{"formula": "Si(111) with each surface Si atom capped by one hydrogen atom", "case": "reaction Si-H* + AlMe3 → Si-AlMe2* + CH4 (ligand exchange on a hydrogen-ended surface), 1.15 nm² cell", "xc": "RPBE//r2SCAN+rVV10", "remark": "not checked against measurements", "ΔE‡ relative to the adsorbed reactants [eV]": 1.17, "ΔE‡ relative to separated reactants [eV]": 1.33, "ΔE‡_rev (adsorbed products → TS) [eV]": 1.54, "effective activation barrier E_eff (maximum height of any state above any preceding state, desorption included) [eV]": 1.33}
{"formula": "α-cristobalite SiO2(101) with 4.9 single silanols per nm²", "case": "reaction O-Si(nPr)Cl2* + H2O → O-Si(nPr)Cl(OH)* + HCl (co-reactant's ligand exchange; following O-H* + Si(nPr)Cl3 → O-Si(nPr)Cl2* + HCl; the grafted Si is bonded to one O of the surface), 1.63 nm² cell", "xc": "ωB97M-V//r2SCAN+rVV10 with a CCSD(T) cluster correction", "remark": "r2SCAN+rVV10 missed its lab check on barriers", "activation energy with respect to the adsorbed reactant [eV]": 0.68, "apparent activation energy (TS relative to the separated reactants) [eV]": 0.14, "ΔE‡_rev (adsorbed products) [eV]": 0.81, "ΔE‡_overall, largest rise from any state to a subsequent one, desorption step included [eV]": 0.72}